r2SCAN+DMFT at 600 K with U = 3 eV, paramagnetic, with an assumed rate for phonons gives MnIrO4 [Cmmm] (u: 3.0, double counting: following, bands: r2scan, kelvin: 600) (remark: with mostly assumed scattering) a DMFT resistivity in the paramagnetic state at 600 K of 215 micro-ohm cm and a Seebeck coefficient S of the paramagnetic phase at T = 600 K from DMFT of -2 uV/K.
r2SCAN+DMFT at 600 K with a fixed double counting, paramagnetic, with an assumed rate for phonons gives KBa2CrNbReO9 [P3m1] (double counting: fixed, bands: r2scan, kelvin: 600) a DMFT resistivity in the paramagnetic state at 600 K of 349 micro-ohm cm.
r2SCAN+DMFT at 600 K with J = 1.1 eV and a fixed double counting, paramagnetic, with an assumed rate for phonons gives Ti2MnCo3Sb3 [Imm2] (j: 1.1, double counting: fixed, bands: r2scan, kelvin: 600) a DMFT resistivity in the paramagnetic state at 600 K of 558 micro-ohm cm and a Seebeck coefficient S of the paramagnetic phase at T = 600 K from DMFT of -43 uV/K.
r2SCAN+DMFT at 600 K with J = 1.15 eV and a fixed double counting, paramagnetic, with an assumed rate for phonons predicts that MnFeN2 [P-4m2] (j: 1.15, double counting: fixed, bands: r2scan, kelvin: 600) has a DMFT resistivity in the paramagnetic state at 600 K of 193 micro-ohm cm and a Seebeck coefficient S of the paramagnetic phase at T = 600 K from DMFT of -6 uV/K.
r2SCAN+DMFT at 600 K with J = 0.3 eV and a fixed double counting, paramagnetic, with an assumed rate for phonons predicts that awaruite (FeNi3) (j: 0.3, double counting: fixed, bands: r2scan, kelvin: 600) (remark: with mostly assumed scattering) has a DMFT resistivity in the paramagnetic state at 600 K of 29 micro-ohm cm.
r2SCAN+DMFT at 600 K with U = 9 eV and a fixed double counting, paramagnetic, with an assumed rate for phonons predicts that Fe4AsTe3 [P-43m] (u: 9.0, double counting: fixed, bands: r2scan, kelvin: 600) has a DMFT resistivity in the paramagnetic state at 600 K of 286 micro-ohm cm and a Seebeck coefficient S of the paramagnetic phase at T = 600 K from DMFT of -3 uV/K.
r2SCAN+DMFT at 600 K with U = 6.2 eV and J = 0.8 eV, paramagnetic, with an assumed rate for phonons gives Bi4Ru3IrO14 [R-3m] (u: 6.2, j: 0.8, double counting: following, bands: r2scan, kelvin: 600) a DMFT resistivity in the paramagnetic state at 600 K of 432 micro-ohm cm.
PBEsol+DMFT at 600 K with a fixed double counting, paramagnetic, with an assumed rate for phonons predicts that MnFeSi2 [P21] (double counting: fixed, bands: pbesol, kelvin: 600) has a DMFT resistivity in the paramagnetic state at 600 K of 219 micro-ohm cm and a Seebeck coefficient S of the paramagnetic phase at T = 600 K from DMFT of 13 uV/K.
r2SCAN+DMFT at 600 K with a fixed double counting, paramagnetic, with an assumed rate for phonons gives FeCu [P4/mmm] (double counting: fixed, bands: r2scan, kelvin: 600) a DMFT resistivity in the paramagnetic state at 600 K of 101 micro-ohm cm and a Seebeck coefficient S of the paramagnetic phase at T = 600 K from DMFT of 0.0 uV/K.
r2SCAN+DMFT at 600 K with a fixed double counting, paramagnetic, with an assumed rate for phonons predicts that V13O16 [I-43m] (double counting: fixed, bands: r2scan, kelvin: 600) has a DMFT resistivity in the paramagnetic state at 600 K of 421 micro-ohm cm and a Seebeck coefficient S of the paramagnetic phase at T = 600 K from DMFT of 72 uV/K.
r2SCAN+DMFT at 600 K with J = 0.5 eV and a fixed double counting, paramagnetic, with an assumed rate for phonons predicts that barium iron arsenide (BaFe2As2) [I4/mmm] (j: 0.5, double counting: fixed, bands: r2scan, kelvin: 600) (remark: with mostly assumed scattering) has a DMFT resistivity in the paramagnetic state at 600 K of 178 micro-ohm cm.
r2SCAN+DMFT at 600 K, paramagnetic, with an assumed rate for phonons gives Na4Ca4Mn8Sn3Sb5 [P4mm] (double counting: following, bands: r2scan, kelvin: 600) (remark: with mostly assumed scattering) a DMFT resistivity in the paramagnetic state at 600 K of 427 micro-ohm cm and a Seebeck coefficient S of the paramagnetic phase at T = 600 K from DMFT of -32 uV/K.
PBEsol+DMFT at 600 K with a fixed double counting, paramagnetic, with an assumed rate for phonons predicts that FeTaN2 [P63/mmc] (double counting: fixed, bands: pbesol, kelvin: 600) has a DMFT resistivity in the paramagnetic state at 600 K of 174 micro-ohm cm and a Seebeck coefficient S of the paramagnetic phase at T = 600 K from DMFT of 7 uV/K.
r2SCAN+DMFT at 600 K with no U on the anions, paramagnetic, with an assumed rate for phonons gives cubic barium ruthenium trioxide (double counting: following, bands: r2scan, kelvin: 600) (remark: with mostly assumed scattering) a DMFT resistivity in the paramagnetic state at 600 K of 61 micro-ohm cm and a Seebeck coefficient S of the paramagnetic phase at T = 600 K from DMFT of 33 uV/K.
PBEsol+DMFT at 600 K with a fixed double counting, paramagnetic, with an assumed rate for phonons gives V2Fe4GeSi [R-3m] (double counting: fixed, bands: pbesol, kelvin: 600) (remark: with mostly assumed scattering) a DMFT resistivity in the paramagnetic state at 600 K of 137 micro-ohm cm and a Seebeck coefficient S of the paramagnetic phase at T = 600 K from DMFT of -37 uV/K.
r2SCAN+DMFT at 600 K with a fixed double counting, paramagnetic, with an assumed rate for phonons gives Fe3Ag3Au2 [P4/mmm] (double counting: fixed, bands: r2scan, kelvin: 600) a DMFT resistivity in the paramagnetic state at 600 K of 61 micro-ohm cm and a Seebeck coefficient S of the paramagnetic phase at T = 600 K from DMFT of 0.0 uV/K.
PBEsol+DMFT at 600 K with a fixed double counting, paramagnetic, with an assumed rate for phonons gives V7Fe17Ga8 [I4mm] (double counting: fixed, bands: pbesol, kelvin: 600) a DMFT resistivity in the paramagnetic state at 600 K of 399 micro-ohm cm.
r2SCAN+DMFT at 600 K, paramagnetic, with an assumed rate for phonons gives Ba4ScCrW2O12 [R-3m] (double counting: following, bands: r2scan, kelvin: 600) (remark: with mostly assumed scattering) a DMFT resistivity in the paramagnetic state at 600 K of 256 micro-ohm cm and a Seebeck coefficient S of the paramagnetic phase at T = 600 K from DMFT of -26 uV/K.